- Cs$_{2}$ReI$_{6}$ [#225]: HSE06 calculated energy gap 2.05 eV
- Ca$_{4}$Cu$_{5}$O$_{10}$ [#67]: HSE06 calculated energy gap 1.83 eV
- C$_{6}$H$_{8}$O$_{4}$ [#1]: HSE06 calculated energy gap 4.72 eV
- K$_{2}$MgBeAs$_{2}$ [#72]: HSE06 calculated energy gap 2.00 eV
- KZnAlF$_{6}$ [#62]: HSE06 calculated energy gap 7.64 eV
- CdMn2I6 [C2/m]: HSE06 calculated energy gap 3.28 eV
- Sr$_{2}$FeNbO$_{6}$ [#225]: r²SCAN+U calculated energy gap 2.59 eV [experiment: band gap 2.06 eV (cubic double perovskite)]
- CaNb$_{10}$O$_{18}$ [#7]: HSE06 calculated energy gap 0.90 eV
- Ag$_{3}$SeF [#14]: HSE06 calculated energy gap 0.68 eV
- Sc$_{2}$Ir$_{5}$P$_{2}$ [#123]: r²SCAN calculated energy gap 0.00 eV
- Sc$_{3}$PdCu$_{2}$ [#164]: r²SCAN calculated energy gap 0.00 eV
- C$_{9}$H$_{18}$ClNO$_{2}$ [#4]: HSE06 calculated energy gap 6.66 eV
- Na2PbPuSe4 [P2/m]: r²SCAN+rVV10 calculated energy gap 0.35 eV
- Ba$_{3}$MnPu$_{2}$O$_{9}$ [#164]: HSE06 calculated energy gap 1.72 eV
- Cs$_{5}$IF$_{4}$ [#12]: HSE06 calculated energy gap 4.49 eV
- Cu$_{2}$In$_{2}$Sn [#15]: HSE06 calculated energy gap 0.00 eV